DFT results

amorphous SiOCN (hydrogen content 11 at.%, cell composition Si40O40N18C10H14), reaction Si-N + HBr → Si-Br + H-N of one molecule with one Si-N bond, at one 1.74 Å bond picked as typical, with the attacked Si bonded to 3 O and 1 N, and the leaving N to 1 H and 2 Si at angles of 107° and 139° to the bond; r2SCAN+rVV10 (remark: the glass is a bond-switching model); theoretical gap of the cell at Γ (before the molecule comes) 4.89 eV; theoretical gap of the cell at Γ (with the molecule beside it, before it reacts) 4.87 eV
hydrogenated amorphous silicon, with 10% H (modelled as H12Si108), reaction Si-H + HBr → Si-Br + H2 of one molecule with one Si-H bond, at one 1.49 Å bond picked for a low transition state, with the attacked Si bonded to H at 1.49, Si at 2.32, Si at 2.32 and Si at 2.35 Å, and the leaving H to 1 Si; PBE0-D3(BJ) on r2SCAN+rVV10 geometries (remark: a learned potential made the glass; the highest of 3 saddles; a higher saddle may lie on the way); theoretical gap of the cell at Γ (at the transition state) 2.18 eV
amorphous hydrogenated carbon (a-C:H) containing 36 at.% hydrogen (C96H54 model), reaction C-C + HBr → C-Br + H-C of one molecule with one C-C bond, at one 1.55 Å bond picked for a low product, with the attacked C bonded to 1 H and 2 C, and the leaving C to 1 H and 3 C at angles of 103°, 114° and 117° to the bond; PBE0-D3(BJ) on r2SCAN+rVV10 geometries (remark: the glass is a bond-switching model); theoretical gap of the cell at Γ (before the molecule comes) 3.52 eV
amorphous Hf2Si2O5N2, reaction Hf-O + HCl → Hf-Cl + H-O of one molecule with one Hf-O bond, at one 2.04 Å bond picked for a low transition state, with the attacked Hf bonded to 2 N and 3 O, and the leaving O to 3 Hf at angles of 100° and 143° to the bond; PBE0-D3(BJ) on r2SCAN+rVV10 geometries (remark: a learned potential made the glass); theoretical gap of the cell at Γ (before the molecule comes) 4.85 eV
GeSe in non-crystalline form, reaction Ge-Se + H2O → Ge-OH + H-Se of one molecule with one Ge-Se bond, at one 2.4 Å bond picked for a low product, with the attacked Ge bonded to 4 Se, and the leaving Se to 2 Ge at an angle of 94° to the bond; PBE0-D3(BJ) on r2SCAN+rVV10 geometries (remark: a learned potential made the glass; a higher saddle may lie on the way); theoretical gap of the cell at Γ (at the transition state) 1.98 eV
Nb2O5 in non-crystalline form, reaction Nb-O + HBr → Nb-Br + H-O of one molecule with one Nb-O bond, at one 1.91 Å bond picked as typical, with the attacked Nb bonded to 5 O, and the leaving O to 2 Nb at an angle of 151° to the bond; PBE0-D3(BJ) on r2SCAN+rVV10 geometries (remark: a learned potential made the glass); theoretical gap of the cell at Γ (before the molecule comes) 5.09 eV
As2Se3 in non-crystalline form, reaction As-As + H2 → As-H + H-As of one molecule with one As-As bond, at one 2.54 Å bond picked for a low product, with the attacked As bonded to 2 Se and 1 As, and the leaving As to 2 Se and 1 As at angles of 84° and 114° to the bond; PBE0-D3(BJ) on r2SCAN+rVV10 geometries (remark: a learned potential made the glass; a higher saddle may lie on the way); theoretical gap of the cell at Γ (at the transition state) 1.64 eV
amorphous SiBCN (hydrogen content 8 at.%, cell composition Si28B24N54C8H10), reaction B-N + CH3OH → B-OCH3 + H-N of one molecule with one B-N bond, at one 1.46 Å bond picked for a low transition state, with the attacked B bonded to 2 N and 1 C, and the leaving N to 1 B and 2 Si at angles of 109° and 114° to the bond; PBE0-D3(BJ) on r2SCAN+rVV10 geometries (remark: the glass is a bond-switching model; this glass's gap and easiest reactions may be those of defects); theoretical gap of the cell at Γ (before the molecule comes) 4.09 eV; theoretical gap of the cell at Γ (with the molecule beside it, before it reacts) 4.54 eV